Simulation summary

unsupported (100) nanosheet comprising 6 cationic layers of orthorhombic Pbcn-Hf0.5Zr0.5O2, indexed with a = 4.9 Å, b = 5.7 Å, c = 5.2 Å, alternating Hf/Zr planes, +1.5% in-plane biaxial strain, unpassivated
functional: r²SCAN+rVV10
remark: not checked against measurements
average bond length of 2-fold coordinated surface O: 1.96 Å
average Bader charge of surface O_2c: -1.22 e
average bond length of 3-fold coordinated surface O: 2.08 Å
average Bader charge of surface O_3c: -1.32 e

a free-standing (100) film of 6 cation layers cut from non-polar orthorhombic (Pbcn) ZrO2, indexed on a 5.0 × 5.6 × 5.2 Å cell, with 1 H2O taken up on each face per 29 Å² cell
functional: r²SCAN+rVV10
remark: not checked against measurements; the Pbcn crystal isn't quite a minimum
average bond length of 2-fold coordinated surface O: 1.97 Å
average Bader charge of surface O_2c: -1.21 e
average bond length of 3-fold coordinated surface O: 2.12 Å
average Bader charge of surface O_3c: -1.33 e
average bond length of 4-fold coordinated surface O: 2.29 Å
average Bader charge of surface O_4c: -1.39 e

free-standing (001) slab of tetragonal (P42/nmc) HfO2 with 6 cation layers, reference cell for hkl: 3.6 × 3.6 × 5.2 Å, adsorbate loading per face: 1 H2O per 25 Å²
functional: r²SCAN+rVV10
remark: not checked against measurements; the film left that phase as it relaxed, and what it became depends on the search
average bond length of 2-fold coordinated surface O: 2.00 Å
average Bader charge of surface O_2c: -1.24 e
average bond length of 3-fold coordinated surface O: 2.13 Å
average Bader charge of surface O_3c: -1.35 e
average bond length d_avg between surface OH and its 2 coordinating cations: 2.15 Å
Bader group charge averaged over surface OH species with 2-fold cation coordination: -0.67 e